Computed values

formula	system	method	remark	result
thermal ALD of NiSi on Ni/Si-terminated NiSi(010) (axes b < a < c) from NiCp(NO), then Si2H6	doses: 10 Pa for 2 s then 100 Pa for 10 s, with 5 s purges	a mean-field microkinetic model on optB88-vdW//rev-vdW-DF2 (worse than guessing on published processes)	this model missed its lab check; growth from the precursor alone may be false; the model has no sink for the precursor's carbon, so any that stays limits growth; no growth of NiSi, with solid Si3N4 favoured; that may be false, as this functional puts deposition too far uphill	net growth per cycle of nickel at a deposition temperature of 400 °C 0.00 atoms/nm²; net growth per cycle of silicon at a deposition temperature of 400 °C 0.00 atoms/nm²
thermal ALD of Ni on Ni(111) cycling Ni(dmap)2 (step 1), O2 (step 2) and CH3OH (step 3)	doses: 10 Pa for 2 s then 100 Pa for 10 s then 100 Pa for 10 s, with 5 s purges, dmap: 1-dimethylamino-2-propoxide	a mean-field microkinetic model on rev-vdW-DF2 (worse than guessing on published processes)	this model missed its lab check; may miss an oxide, with no Hubbard U; the model has no sink for the precursor's carbon, so any that stays limits growth; saturation is unsure, as dense layers rebuild the surface; no growth of Ni, with solid NiO favoured; that may be false, as this functional puts deposition too far uphill	net growth per cycle of nickel at a deposition temperature of 100 °C 0.00 atoms/nm²
thermal ALD of Ni2Si on Ni-terminated δ-Ni2Si(100) (axes b < a < c) from Ni(Me-amd)2, then Si2Cl6, then H2	doses: 10 Pa for 2 s then 100 Pa for 10 s then 100 Pa for 10 s, with 5 s purges, Me-amd: N,N'-dimethylacetamidinate	a mean-field microkinetic model on r²SCAN+rVV10//rev-vdW-DF2 (worse than guessing on published processes)	this model missed its lab check; growth from the precursor alone may be false; the precursor already loosens a ligand as it lands; the model has no sink for the precursor's carbon, so any that stays limits growth; unlimited, CVD-like growth from an endless supply of gas, off the film's composition	net growth per cycle of nickel at a deposition temperature of 100 °C 30 atoms/nm²; net growth per cycle of silicon at a deposition temperature of 100 °C 0.024 atoms/nm²